Computed values

| crystal | symmetry | functional | vibrational free energy (50 K) [meV/atom] | vibrational free energy (100 K) [meV/atom] | vibrational free energy (200 K) [meV/atom] | vibrational free energy (298 K) [meV/atom] | vibrational free energy (600 K) [meV/atom] | vibrational free energy (1000 K) [meV/atom] |
|---|---|---|---|---|---|---|---|---|
| Ca<sub>3</sub>Al<sub>2</sub>N<sub>4</sub> | Pnna | DFT (r2SCAN) | 70 | 69 | 61 | 47 | -34 | -196 |
| MnP-type RhSb | - | DFT (r2SCAN) | 26 | 22 | 0.0 | -32 | -176 | -426 |